PBEsol run on ScTi3, film, in (001) orientation,, ~9 Å thick ({0001} of the parent hexagonal lattice), outermost Sc replaced by La finished: work function = 3.28 eV
vdW-DF2 run on Au5Ag6Cu in Immm, (0 0 1)-oriented surface, thickness t = 12.0 Å finished: work function = 4.99 eV
HSE06 run on YNiGe2 in Cmcm, (0 0 1)-oriented surface, thickness t = 4.1 Å finished: work function = 4.44 eV
PBEsol+SOC run on GdRu2B2 in Fddd, (0 1 0)-oriented surface, thickness t = 8.9 Å finished: work function = 4.19 eV
HSE06 run on AuAg5 in P-62m, (10-10) surface, 8.6 Å film (remark: doubtful) finished: work function = 4.06 eV
LDA run on Hf2PSe2 in R-3m, isolated sheet, 3L (remark: doubtful) finished: work function = 5.52 eV
PBEsol run on TaRh2Al in P4/mmm, (1 1 0)-oriented surface, thickness t = 8.1 Å finished: work function = 4.67 eV
PBEsol run on FeCo4 in I4/m, (1 0 1)-oriented surface, thickness t = 7.6 Å finished: work function = 4.61 eV
LDA run on TiAl2 in Pmmn, (0 1 0)-oriented surface, thickness t = 3.7 Å finished: work function = 3.57 eV
r2SCAN run on LaPtBN in P4/nmm, (1 0 0)-oriented surface, thickness t = 9.5 Å finished: work function = 3.05 eV
r2SCAN run on MnNiCu2 in I-4m2, (100) surface, 7.2 Å film finished: work function = 4.29 eV
MS0 run on MnGe2 in I4/mcm, (1 0 1)-oriented surface, thickness t = 13.2 Å finished: work function = 4.42 eV
r2SCAN+SOC run on Sr2P in Fd-3m, (1 1 0)-oriented surface, thickness t = 11.0 Å finished: work function = 2.71 eV
HSE12s run on Zr6C2N, film, in (101) orientation,, t_film ≈ 10 Å, surface ∥ parent {301}_tet, B replacing the outermost C finished: work function = 3.35 eV
PBEsol run on Cu2SnP2 in P-3m1, (10-11)-oriented surface, thickness t = 5.9 Å finished: work function = 4.77 eV
SOGGA run on TiCo2Si, film, in (110) orientation,, roughly 8 Å in thickness, outermost Co sites occupied by Fe finished: work function = 4.38 eV